NbMoSe4 (space group Pmma, No. 51), sheet, 4L
functional: PBE+rVV10L
remark: doubtful: the cell may not be fully relaxed
work function: 5.61 eV

PbTiCl6 (space group R3), sheet, 1 layer
functional: PBE+D3(BJ)
remark: doubtful
electron affinity: 5.53 eV

Ni2ZnGa (space group P4/mmm), (110) surface, 10.1 Å film
functional: DFT (r2SCAN)
work function: 4.82 eV

cadmium telluride, (10-10) film, around 12 Å in thickness
functional: HSE06@PBE
theoretical band gap: 1.96 eV

HfWN2 (space group P-6m2, No. 187), C substituting for N, 1 of 18 replaced
functional: DFT (r2SCAN)
substitution energy: 0.65 eV

Li8HfO6 (space group R-3), N substituting for O, 8.33% N
functional: r2SCAN+rVV10
net spin moment of the cell: 1 μB
largest spin moment on one atom: 0.545 μB

Ge2Bi2Se5 (space group P-3m1, No. 164), sheet, 2L
functional: DFT (LDA)
electron affinity: 5.12 eV

SiGeC2 (space group P4/mmm), (110) surface, 6.4 Å film
functional: DFT (PBE)
work function: 4.45 eV

tellurium-I (0001), t_film = 4.0 Å
functional: DFT (PBE)
work function: 4.14 eV
experiment: Te (P3121): work function 4.73 eV (thermal work function)

ordered Sc0.5Al0.5N (11-20) (space group P3m1, No. 156), t_film = 10.0 Å
functional: hybrid DFT (HSE06)
ionization energy: 4.94 eV

SnGe4STe4 (space group P1), neutral H interstitial, 30-atom cell, from the pure elements
functional: DFT (r2SCAN)
remark: doubtful: it includes the strain energy of another functional's geometry
formation energy: 1.24 eV

LaYO3 (space group P3m1)
functional: HSE06@PBE
theoretical widest gap near the Fermi level: 5.862 eV
theoretical gap between filled and empty levels: 5.862 eV

Cd2GeSiO6 (space group R3)
functional: r2SCAN+rVV10
theoretical widest gap near the Fermi level: 2.769 eV
theoretical gap between filled and empty levels: 2.769 eV

B2 HfOs (110), t_film = 9.1 Å
functional: DFT (PBEsol)
work function: 4.62 eV

AlIn2Ga9Se12 (space group P31m)
functional: PET-OMAD-S+D3(BJ) (machine-learned potential)
volume: 23.7 Å³ per atom

Si2CGe (010) (space group Cm, No. 8), t_film = 3.4 Å
functional: DFT (PBE)
surface energy: 0.70 J/m²